gas-phase dissociation InH(OEt)⁺ → In(OEt) + H⁺
functional: ωB97M-V//ωB97X-D3(BJ)
remark: not checked against measurements
energy of dissociation at 0 K: 7.59 eV

interstitial hydrogen in amorphous indium gallium zinc oxide (In:Ga:Zn = 10:1:1), model 4 (177 atoms/cell), Fermi level at EC, reservoir ½H2
functional: DD-PBE0
remark: a learned potential made the glass; the activation energy is too high, to judge by measurements
formation plus migration energy for long-range diffusion, from the lowest-energy site, charge state +1: 0.17 eV

gaseous SiH2FI⁻, doublet, anion of: fluoroiodosilane
functional: ωB97X-D3(BJ)
center-to-ligand Si-H separation: 1.497 Å
Si–F distance: 1.684 Å
Si–I distance: 2.841 Å
fluorine–silicon–hydrogen angle: 100 deg
fluorine–silicon–iodine angle: 162 deg
θ(H–Si–H): 108 deg

wurtzite GaN with 33.3% In on the cation sublattice, (0001) film, εxx = εyy = +1%, single SQS cell (Ga32In16N48), single ferroelectric domain
functional: DFT-PBEsol
remark: the same calculation in r2SCAN+rVV10 missed its lab check
effective piezoelectric coefficient d33,f of a clamped film along the film normal: 3.56 pm/V

amorphous ternary oxide containing indium and zinc in a mole ratio of 1 to 3, O atom (bonded to 1 In and 3 Zn; 3.07 Å from the defect) at an O vacancy (charge 0; the missing O was bonded to 2 In and 2 Zn; nearest metals Zn at 1.6 Å, In at 2.0 Å, Zn at 2.2 Å, In at 2.6 Å and Zn at 2.7 Å)
functional: LAK on r2SCAN geometries
remark: such values missed their lab check; a learned potential made the glass; it may ionize in a larger cell
nuclear quadrupole coupling constant C_Q of ¹⁷O: 0.98 MHz

m-phase ZrO2 with P21/c symmetry, coherent with the (101) plane of the polar phase at +3% biaxial strain, in its own most stable orientation
functional: HSE06 on r2SCAN+rVV10 geometries
remark: not checked against measurements
computed energy gap: 5.65 eV

a free-standing (100) film of 8 cation layers cut from tetragonal (P42/nmc) Hf0.5Zr0.5O2, indexed on a 3.6 × 3.6 × 5.2 Å cell, Hf and Zr in alternate planes, at +1.5% biaxial strain, bare
functional: r2SCAN+rVV10
remark: not checked against measurements; the film left that phase as it relaxed, and what it became depends on the search
surface excess stress per side of the slab, parallel to the 5.26 Å cell axis (negative if compressive): -6.66 N/m
excess stress per surface transverse to the 5.26 Å cell edge (positive values tensile): 9.86 N/m
per-face excess shear stress magnitude along the 5.26 Å cell vector: 0.07 N/m

the third transition state in the aqueous cleavage of the Si-N bond of Si(NH2)2(OH)-NHSiH3 (a cluster model of silicon nitride) by F⁻, 3 further explicit waters, etchant at 1 mol/L, associative path; at this point: Si-N breaks and H transfer
functional: ωB97M-V/SMD//B3LYP-D4
Wiberg index of the scissile Si–N bond to the leaving group: 0.20
net atomic charge of the silicon centre from intrinsic atomic orbitals: 1.82 e
IAO partial charge of the leaving nitrogen atom: -0.98 e

bare α-Al2O3 (0001) substrate, surface O atom (bonded to H and 3 Al; 0.1 Å below the adsorbate-free surface's top heavy atom) beside reacted HCl (split into Cl (on Al) and H (on O)), surface coverage 0.73 nm⁻²
functional: r2SCAN on r2SCAN+rVV10 geometries
remark: other products may be lower
ground-state q_Bader(O): -1.52 e
atoms-in-molecules (AIM) charge on O with the core vacancy present and its charge counted: -0.95 e

gas-phase dissociative electron attachment e⁻ + Ta(CH2Ph)Cl4 → TaCl4⁻ + CH2Ph
functional: PBE0-D3(BJ)//ωB97X-D3(BJ)
remark: not checked against measurements; a ground state's spin is unsure
thermodynamic threshold energy at 0 K: 0.20 eV

AlIr (space group Pm-3m, No. 221), suspended (110)-oriented film, 1.06 nm in thickness,, slab of 5 atomic layers, ordered F adlayer (7.9 atoms/nm²) on the top surface
functional: PBEsol on rescaled r2SCAN geometries
DOS at EF per conductor atom: 0.292 states/(eV atom)

As dangling bond with one As, one Ga and one In back-bond near the Al2O3/As-terminated In0.5Ga0.5As(001) interface, 1.4 Å into the In0.5Ga0.5As from interface 2, the lower As-terminated (001) face of In0.5Ga0.5As against Al2O3, total charge 0, reaction: among the atoms of As• + HF, a step that breaks As-H and forms As-H
functional: r2SCAN+rVV10
remark: one path at one site in one model; a more direct path may be much lower; more than one step, with one saddle converged; the products have a lower arrangement; not checked against measurements
backward barrier: 2.05 eV

single zinc adatom on suspended monolayer WSe2 (1H polytype) without defects
functional: HSE06+rVV10 on r2SCAN+rVV10 geometries
remark: not checked against measurements
cross-layer diffusion barrier starting at the landing site: 4.29 eV

hydroxylated β-Ga2O3(010) slab carrying 5.8 bridging and 5.8 terminal OH groups per square nanometer, band of the Ga-O stretch of OH bonded to Ga (the 3rd highest in wavenumber of 3 such; 2 modes per cell), cell area 1.4 nm²
functional: r2SCAN+rVV10
remark: such values missed their lab check in r2SCAN+rVV10; noisy force constants
intensity-weighted band center in the harmonic approximation: 504 cm^-1
harmonic wavenumber after deuteration (H → D): 492 cm^-1

amorphous In-Ga-Zn oxide (In:Ga:Zn = 2:1:1), O atom (bonded to 2 In and 1 Ga at 1.87 to 2.17 Å) (the higher in coupling of 2 such), defect-free, quenched sample 7
functional: LAK on r2SCAN geometries
remark: such values missed their lab check; a learned potential made the glass
nuclear quadrupole coupling constant C_Q of ¹⁷O: 4.86 MHz

amorphous mixed oxide of indium, gallium and zinc in the atomic proportions 3:1:1, In atom (neighbours O at 2.06, 2.08, 2.16, 2.18 and 2.25 Å; nearest metal In at 3.09 Å; 2.36 Å from the defect) at an O vacancy (charge +1; the missing O was bonded to 2 In, 1 Ga and 1 Zn; nearest metals Ga at 1.9 Å, In at 2.4 Å, In at 2.5 Å, Zn at 2.5 Å and In at 3.6 Å)
functional: HSE06 on r2SCAN geometries
remark: a learned potential made the glass; it may ionize in a larger cell; this form is never the stable one in HSE06
integrated s spin density within the atom's PAW sphere: 0.012 electrons
np↑ − np↓ within the atomic PAW sphere: 0.007 electrons
on-site d spin population (PAW sphere): 0.004 electrons